Simulation summary

[transition-state theory on ωB97M-V//r²SCAN+rVV10] hydroxylated (101) surface of α-cristobalite SiO2, 4.9 OH nm⁻², all single silanols, reaction O-WCl3(OH)* + H2O → O-WCl2(OH)2* + HCl (co-reactant's ligand exchange; following O-H* + WCl5 → O-WCl4* + HCl and then O-WCl4* + H2O → O-WCl3(OH)* + HCl; the grafted W is bonded to one O and one OH of the surface), 1.63 nm² cell (remark: r2SCAN+rVV10 missed its lab check on barriers; a higher saddle may lie on the way; a lower path may exist; the products lie above the transition state): log10 r (r in s⁻¹ per free site), from the gas phase at 1 Torr and 300 °C = 2.4, log10 r (r in s⁻¹ per free site), from the gas phase at 1 Torr and 400 °C = 2.4, log10 k (s⁻¹) for barrier crossing from the adsorbed state, 100 °C = -1.9, log10 k (s⁻¹) for barrier crossing from the adsorbed state, 200 °C = 1.1, log10 k (s⁻¹) for barrier crossing from the adsorbed state, 300 °C = 3.1, log10 k (s⁻¹) for barrier crossing from the adsorbed state, 400 °C = 4.4
[transition-state theory on ωB97M-V//r²SCAN+rVV10] hydroxylated bixbyite Y2O3(111), with 3.1 bridging OH per nm², reaction O-Y(C5H5)2* + H2O → O-Y(C5H5)(OH)* + CpH (co-reactant's ligand exchange; following O-H* + YCp3 → O-Y(C5H5)2* + CpH; the grafted Y is bonded to one O and one OH of the surface), 1.94 nm² cell (remark: r2SCAN+rVV10 missed its lab check on barriers; the barrier may be largely the molecule's release from another site): log10 r (r in s⁻¹ per free site), from the gas phase at 1 Torr and 300 °C = 0.3, log10 r (r in s⁻¹ per free site), from the gas phase at 1 Torr and 400 °C = 0.7, log10 k (s⁻¹) for barrier crossing from the adsorbed state, 100 °C = -3.9, log10 k (s⁻¹) for barrier crossing from the adsorbed state, 200 °C = -0.4, log10 k (s⁻¹) for barrier crossing from the adsorbed state, 300 °C = 1.9, log10 k (s⁻¹) for barrier crossing from the adsorbed state, 400 °C = 3.6